alpha-Al2O3 (space group R-3c), C on O's site next to N on O's site, charge +2, spin 1/2, about C1 symmetry, nucleus: Al with 5 O at 1.84 to 1.99 Å and 1 C at 2.15 Å, 2.15 Å from the atom with the most spin / PBEsol on HSE06 geometries (remark: the isotropic part lacks core polarization) / isotropic hyperfine parameter a for ²⁷Al: 39.9 MHz / axial hyperfine coupling constant b of ²⁷Al with A∥ = a + 2b: 6.36 MHz
As dangling bond (back-bonded to two Ga and one In) with added F near the Al2O3/In0.5Ga0.5As(110) interface, d = 0.6 Å into In0.5Ga0.5As, measured from interface 1 (Al2O3 on the upper (110) face of In0.5Ga0.5As) / HISS (remark: one site in one model; a metastable level in HSE06; a lower structure may be missing; the passivant doesn't stay bonded at the defect; the defect moves or rebonds away from this site; the same calculation in HSE06 missed its lab check) / thermodynamic charge-state transition energy (0/-1) from the valence band top of In0.5Ga0.5As: 0.09 eV / thermodynamic charge-state transition energy (-1/-2) from the valence band top of In0.5Ga0.5As: 0.11 eV
O vacancy in low-density a-InGaZnO4 (density 5.53 g/cm³), 168-atom model no. 2 / HSE06 + transition-state theory with r2SCAN prefactors (remark: a learned potential made the glass; not checked against measurements) / log₁₀(D / cm² s⁻¹) in charge state +2 at 100 °C: -23.2 / log₁₀(D / cm² s⁻¹) in charge state +2 at 200 °C: -18.8 / log₁₀(D / cm² s⁻¹) in charge state +2 at 300 °C: -16.0 / log₁₀(D / cm² s⁻¹) in charge state +2 at 400 °C: -14.0
amorphous SiO2 with an amorphous HfO2 overlayer, O atom (bonded to 1 Si at 1.64 Å and 2 Hf at 2.15 to 2.28 Å; 2.3 Å from the defect's centre; 1.2 Å into the amorphous HfO2 from the interface) at an O vacancy (charge +1; spin moment 1 μB; 2.7 Å into the amorphous HfO2 from the interface) in a stack / r2SCAN ΔSCF on HSE06 geometries (remark: atoms' shifts narrowly missed their lab check; one small model of the interface; the mean of any spin-split line; includes a wider rearrangement of the stack) / ΔBE(O 1s) vs. the interior mean of defect-free amorphous HfO2: 1.64 eV
third transition state in the aqueous cleavage of the Si-O bond of Si(OH)3-OHf(OH)3 (a cluster model of a silicate of Hf) by acid hydrolysis with H3O⁺, 3 further explicit waters, etchant at 1 mol/L, associative path; at this point: Si-O breaks / B3LYP-D4/C-PCM / Si-O bond distance (bond to the leaving group): 2.289 Å / magnitude of the imaginary wavenumber: 160 1/cm
Si, (In(Si) + In(Si)) complex, charge -1, spin 1/2, about D3d symmetry, nucleus: Si with 4 Si at 2.33 to 2.36 Å, 3.92 Å from the atom with the most spin, mean of 12 alike / r2SCAN on HSE06 geometries (remark: the isotropic part lacks core polarization) / Si-29 contact hyperfine constant: 0.22 MHz / anisotropic HF interaction constant b for ²⁹Si (defined by A∥ = a + 2b): 0.15 MHz
the gas-phase dissociative electron attachment e⁻ + GeCl(NH2)2 → GeCl(NH2) + NH2⁻ / r2SCAN-D4//ωB97X-D3(BJ) (remark: not checked against measurements) / minimum energy thermochemically required for the reaction at 0 K: 0.93 eV
MgNi6Ge6 (space group P6/mmm, no. 191), r2SCAN-optimized geometry / LAK / Sharvin conductance per unit area through the (0001) plane: 0.742 ×10¹⁵ S/m² / Sharvin conductance per unit area through the (10-10) plane: 0.425 ×10¹⁵ S/m² / Sharvin conductance per unit area through the (11-20) plane: 0.428 ×10¹⁵ S/m² / Sharvin conductance per unit area through the (10-11) plane: 0.527 ×10¹⁵ S/m²
gas-phase reaction Sb(NHtBu)3 → Sb(NHtBu)2 + NHtBu / PBE0-D3(BJ) / d(Sb-N) to the leaving ligand in the reactant: 2.051 Å / total Wiberg-Mayer bond order to the leaving ligand: 0.82 / compliance-based force constant of the bond that breaks: 233 N/m / q_Bader(leaving ligand) in the reactant: -0.54 e / vertical electronic dissociation energy (unrelaxed fragments): 272 kJ mol⁻¹
gaseous SiClBr2I, name: dibromochloroiodosilane / binary-encounter-Bethe (BEB) theory on Hartree-Fock orbitals with an ωB97M-V threshold (remark: not checked against measurements) / total electron-impact ionization cross section at the peak: 18.1 Å² / electron impact energy at maximum σ_ion: 62 eV
gaseous AlMe2(OAc), name: (acetato)dimethylaluminium / binary-encounter-Bethe (BEB) theory on Hartree-Fock orbitals with an ωB97M-V threshold (remark: not checked against measurements) / total ionisation cross section σ_ion for 10 eV electrons: 0.0420 Å² / total ionisation cross section σ_ion for 12 eV electrons: 0.356 Å² / total ionisation cross section σ_ion for 15 eV electrons: 1.35 Å² / total ionisation cross section σ_ion for 20 eV electrons: 4.51 Å² / total ionisation cross section σ_ion for 30 eV electrons: 9.50 Å² / total ionisation cross section σ_ion for 50 eV electrons: 13.9 Å²
reaction PhEt* → cyclo[C(CHCH3)CHCHCHCHCH]* + H* on Ru(10-11), PhEt: ethylbenzene / RPBE//rev-vdW-DF2 (remark: not checked against measurements) / reaction energy relative to isolated adsorbed species, without coadsorbate interactions: -0.51 eV
Si(CH3)3–OH + H3PO4 (aqueous Si–O cleavage, low-k organosilicate cluster model), direct mechanism with no adduct intermediate, 3 additional explicit waters, etchant concentration 1 mol/L / PBE0-D3(BJ)/SMD//B3LYP-D4 (remark: this method missed its lab check) / free energy of the pre-reaction complex with respect to the isolated reactants at 25 °C: 15.4 kJ mol⁻¹ / relative free energy of the product complex (PC) at 25 °C, with the sum of the isolated reactants set to zero: -4.0 kJ mol⁻¹
HfZrO4 (space group Cmmm), interstitial N / hybrid DFT (HSE06) / N–O nearest-neighbour bond length for charge +3: 1.25 Å / N–O nearest-neighbour bond length for charge +2: 1.35 Å / N–O nearest-neighbour bond length for charge +1: 1.26 Å / N–O nearest-neighbour bond length for charge 0: 1.35 Å / N–O nearest-neighbour bond length for charge -1: 1.50 Å / N–Hf nearest-neighbour bond length for charge -3: 2.13 Å
acetic acid adsorbed on fluorinated bixbyite In2O3(111), with 3.4 bridging F per nm², coverage 0.56 per nm², intact / r2SCAN+rVV10 / adsorbate charge state from Bader charge analysis (net charge, electron gain negative): 0.00 e / change in vacuum level on adsorption: -0.33 eV
gas-phase dissociation SiBr(NMe2)3⁻ → Si(NMe2)3⁻ + Br / ωB97M-V//ωB97X-D3(BJ) (remark: not checked against measurements; the ion is at best metastable; a dipole-bound anion wouldn't show in this basis) / reaction energy for dissociation at 0 K: 2.57 eV
aqueous cleavage of the Si-O bond of Si(OCH3)2(CH2OC(O)(CH2CH2CH3))-OCH3 by acid hydrolysis with H3O⁺, explicit solvation by 3 further H2O, 1 mol dm⁻³ etchant, by an associative mechanism / ωB97M-V/C-PCM//B3LYP-D4 (remark: this method missed its lab check; probably too high, as the hydronium must stay beside the bond) / Gibbs free energy of activation ΔG‡ at 25 °C for the greatest climb from the reactants or any previously reached minimum: 68.3 kJ mol⁻¹ / log10 of the Eyring rate constant per bond (s⁻¹) at 25 °C and 1 M etchant: 0.8
methylated a-SiO2 slab modeling SiOCH, bearing 2.8 Si-CH3 groups and 1.4 OH groups per nm², reaction O-H* + Hf(MeCp)2Me(OMe) → O-Hf(MeCp)2Me* + MeOH (Hf(MeCp)2Me(OMe) = methoxo(methyl)bis(methylcyclopentadienyl)hafnium), 1.45 nm² of surface per supercell / rev-vdW-DF2//r2SCAN+rVV10 (remark: not checked against measurements; one patch of a glass that a learned potential made; the slab may have a lower form) / ΔE, separated reactants → adsorbed products: -0.58 eV / net reaction energy with reactants and products at infinite separation: -0.44 eV / energy of the separated products relative to the separated reactants, with surface annealing: -0.75 eV / desorption energy of the gaseous by-product: 0.14 eV
monoclinic Ga2O3, Ag(Ga) defect, most stable configuration of each charge state / hybrid DFT (HSE06) (remark: the supercell may bias an open shell's anisotropy; not checked against measurements) / lowest principal value of the force dipole tensor at defect charge q = 0 (positive when it dilates the crystal): 6.4 eV / median of the three elastic dipole tensor eigenvalues for the defect with charge 0 (positive when the crystal tends to expand): 8.3 eV / maximum eigenvalue of the elastic dipole tensor Pij for q = 0 (positive = expansive): 9.2 eV
diffusion of the Ni vacancy in bulk NiAl / DFT (r2SCAN) (remark: this method missed its lab check) / migration barrier Em: 2.79 eV
BF3 on the rutile TiO2 (110) surface, bare, molecularly adsorbed at 0.87 per nm² / r2SCAN+rVV10 (remark: at best metastable, as a reacted form is lower in r2SCAN+rVV10) / adsorbate charge state from Bader charge analysis (net charge, electron gain negative): 0.02 e / change in vacuum level on adsorption: 0.44 eV
gas-phase reaction TiCl3(NHEt) → TiHCl3 + HN=CHMe / ωB97M-V//PBE0-D3(BJ) (remark: not checked against measurements; the saddle lies below the separated products) / enthalpy of activation, ΔH‡, at T = 298 K for one step: 180.0 kJ mol⁻¹ / Gibbs activation energy of the one-step reaction at 298 K and 1 bar: 184 kJ mol⁻¹ / Gibbs activation energy of the one-step reaction at 500 K and 1 bar: 186 kJ mol⁻¹ / Gibbs activation energy of the one-step reaction at 700 K and 1 bar: 188 kJ mol⁻¹
amorphous mixed oxide of indium, gallium and zinc in the atomic proportions 1:4:1, O atom (bonded to 1 In and 2 Ga; 3.53 Å from the defect) at an O vacancy (charge +2; the missing O was bonded to 1 In and 2 Ga; nearest metals Ga at 1.7 Å, Ga at 2.1 Å, In at 2.8 Å, Zn at 3.0 Å and Ga at 3.4 Å) / LAK on r2SCAN geometries (remark: such values missed their lab check; a learned potential made the glass) / nuclear quadrupole coupling constant C_Q of ¹⁷O: 3.92 MHz
monoclinic HfO2, Ta(i) defect, net spin moment: 1 μB for charge -2, 0 μB for charge -3 / DD-r2SCAN (remark: one charge is never the lowest (negative U); the carrier changes its orbital on the way; such barriers missed their lab check, and real ones can be far lower) / classical electron-capture energy barrier from the crossing of the configuration-coordinate curves, initial charge -2: 0.08 eV / nonradiative electron capture barrier in the Marcus approximation, charge state -2 before capture: 0.03 eV